wurtz-stannite AgCd2GaSe4, holes; HSE06 + SOC; peak relaxation-time-normalized power factor at room temperature 5.1 ×10¹⁰ W/(m K² s); peak relaxation-time-normalized power factor at 600 K 15 ×10¹⁰ W/(m K² s); peak relaxation-time-normalized power factor at 900 K 24 ×10¹⁰ W/(m K² s)
ordered In0.25Ga0.75Sb (#215), electrons in the conduction band; r2SCAN + SOC (remark: The undoped crystal's own electrons and holes change the coefficient by 10 μV/K or more up to 10¹⁸ per cm³ at 600 K and up to 10¹⁹ at 900 K, and the second set's often at heavier doping and lower temperature too. Those values hang on the gap, and on giving electrons and holes the same relaxation time. r2SCAN can close a real gap); peak relaxation-time-normalized power factor at room temperature 8.3 ×10¹⁰ W/(m K² s); peak relaxation-time-normalized power factor at 600 K 28 ×10¹⁰ W/(m K² s); peak relaxation-time-normalized power factor at 900 K 53 ×10¹⁰ W/(m K² s)
GaSiO3 (P-31m), electrons; HSE06 + SOC; peak relaxation-time-normalized power factor at room temperature 9.8 ×10¹⁰ W/(m K² s); peak relaxation-time-normalized power factor at 600 K 29 ×10¹⁰ W/(m K² s); peak relaxation-time-normalized power factor at 900 K 45 ×10¹⁰ W/(m K² s)
rhombohedral molybdenum disulphide, electrons in the conduction band; HSE06 + SOC; peak relaxation-time-normalized power factor at room temperature 23 ×10¹⁰ W/(m K² s); peak relaxation-time-normalized power factor at 600 K 61 ×10¹⁰ W/(m K² s); peak relaxation-time-normalized power factor at 900 K 97 ×10¹⁰ W/(m K² s)
HgP2 (#160), electrons in the conduction band; r2SCAN + SOC (remark: The undoped crystal's own electrons and holes change the coefficient by 10 μV/K or more up to 10¹⁸ per cm³ at 600 K and up to 10¹⁹ at 900 K, and the second set's often at heavier doping and lower temperature too. Those values hang on the gap, and on giving electrons and holes the same relaxation time. r2SCAN usually makes a gap too narrow. HSE06 gives these bands a gap of 0.66 eV); peak relaxation-time-normalized power factor at room temperature 26 ×10¹⁰ W/(m K² s); peak relaxation-time-normalized power factor at 600 K 75 ×10¹⁰ W/(m K² s); peak relaxation-time-normalized power factor at 900 K 130 ×10¹⁰ W/(m K² s)
SmH3 (samarium trihydride) (#165), electrons in the conduction band; hybrid DFT (HSE06); peak relaxation-time-normalized power factor at room temperature 2.8 ×10¹⁰ W/(m K² s); peak relaxation-time-normalized power factor at 600 K 7.7 ×10¹⁰ W/(m K² s); peak relaxation-time-normalized power factor at 900 K 14 ×10¹⁰ W/(m K² s)
La2O4 (#12), holes; r2SCAN + SOC; peak relaxation-time-normalized power factor at room temperature 17 ×10¹⁰ W/(m K² s); peak relaxation-time-normalized power factor at 600 K 37 ×10¹⁰ W/(m K² s); peak relaxation-time-normalized power factor at 900 K 43 ×10¹⁰ W/(m K² s)
AlO6PtTa (#102), electrons in the conduction band; HSE06 + SOC; peak relaxation-time-normalized power factor at room temperature 16 ×10¹⁰ W/(m K² s); peak relaxation-time-normalized power factor at 600 K 40 ×10¹⁰ W/(m K² s); peak relaxation-time-normalized power factor at 900 K 59 ×10¹⁰ W/(m K² s)